Computed values

Compound & Symmetry & Method & Remark & net magnetic moment μ [μ_B/atom] \\
\hline
NOP & No. 12 & r2SCAN+rVV10 & - & 0.00 \\
F$_3$IO & No. 19 & HSE06+D3 & - & 0.00 \\
CoS$_4$TiV & No. 74 & r2SCAN meta-GGA & - & 0.00 \\
MgCo2NiC & P4/mmm & r2SCAN meta-GGA & - & 0.00 \\
α-F$_3$Fe & - & r2SCAN+rVV10 & - & 0.00 \\
CuLuRaSe$_3$ & No. 11 & r2SCAN meta-GGA & - & 0.00 \\
BiNb$_2$Ti & No. 40 & r2SCAN meta-GGA & - & 0.00 \\
KAsF6 & Fm-3m & DFT (PBE) & - & 0.00 \\
AuCl$_3$Rb & No. 136 & r2SCAN+rVV10 & - & 0.00 \\
Ba$_2$BiO$_6$Ta & No. 148 & HSEsol & - & 0.00 \\
DyMg$_3$ & No. 194 & DFT (PBE) & 4f moments left out & 0.00 \\
LiCaAuSn & F-43m & DFT (PBE) & - & 0.00 \\
O$_{12}$Si$_3$SnZr$_2$ & No. 141 & r2SCAN meta-GGA & - & 0.00 \\
EuHRhSi & No. 129 & r2SCAN meta-GGA & - & 1.70 \\
Mg$_2$Pt$_3$V & No. 123 & r2SCAN meta-GGA & - & 0.00 \\
Au$_3$O$_2$Rb$_5$ & No. 55 & DFT (PBE) & - & 0.00 \\
Co$_2$Se$_4$Sn & No. 111 & r2SCAN meta-GGA & - & 0.00 \\
KCr2F6 & Cm & r2SCAN+U & - & 0.78 \\
GdPdTl & P-62m & r2SCAN meta-GGA & - & 2.48 \\
spinel CdMn$_2$O$_4$ & - & DFT (PBE) & - & 0.00 \\
AgCsHgSe$_2$ & No. 67 & r2SCAN+rVV10 & - & 0.00 \\
F$_{15}$Tc$_2$V$_3$ & No. 8 & r2SCAN+U & - & 0.10 \\
FeTaV2O8 & Immm & r2SCAN+U & - & 0.00 \\
CuPtSi & No. 62 & r2SCAN meta-GGA & - & 0.00 \\
BrZr & No. 156 & r2SCAN+rVV10 & the magnetic order is undecided & 0.04 \\
Cr2TaO6 & P42/mnm & r2SCAN+U & - & 0.56 \\
BeN$_2$Si & No. 115 & DFT (PBE) & - & 0.00 \\
AgBr$_3$Na & No. 14 & r2SCAN meta-GGA & - & 0.00 \\
CoF$_6$W & No. 148 & r2SCAN+U & - & 0.12 \\
B$_2$Li$_2$S$_5$ & No. 63 & r2SCAN meta-GGA & - & 0.00 \\
Bi$_2$LaLi$_2$Na & No. 164 & r2SCAN meta-GGA & - & 0.00 \\
BiVO4 & P4/nbm & DFT (PBE) & - & 0.00 \\